Calculated properties

Within r2SCAN+rVV10, NiAg (space group Cmmm) (remark: doubtful) is found to have a density of states within about 0.2 eV of the Fermi energy of 0.876 states/eV per atom and a spin polarization around the Fermi energy of -61.80 %.
Within DFT-PBE, an atomically thin sheet of SnSSe (uniaxial strain ε<sub>yy</sub> = +1.5%, y in-plane and ⊥ shortest lattice vector) is found to have a m<sub>h</sub>* (harmonic average over directions) of 0.381 m0, an energy relative to the unstrained structure of 1.647 meV atom⁻¹ and an in-plane uniaxial stress (+ tensile, − compressive) of 0.867 N/m.